DFT results

monoclinic Nb₃W₂Mo (No. 10); DFT-PBEsol; near-Fermi-level density of states (DOS, window half-width ≈ 0.2 eV) 0.591 states/eV per atom
monoclinic Ti₂TaVC₄ (No. 10); WC; near-Fermi-level density of states (DOS, window half-width ≈ 0.2 eV) 0.365 states/eV per atom
Ga2GeS (R-3m), on the lattice of Sc2GeS; DFT-HSE06; near-Fermi-level density of states (DOS, window half-width ≈ 0.2 eV) 0.382 states/eV per atom; average vF 8.609 10⁵ m/s
VTi2SiC4 (P3m1), -0.5% uniaxial strain along [11-20]; DFT (LDA); near-Fermi-level density of states (DOS, window half-width ≈ 0.2 eV) 0.372 states/eV per atom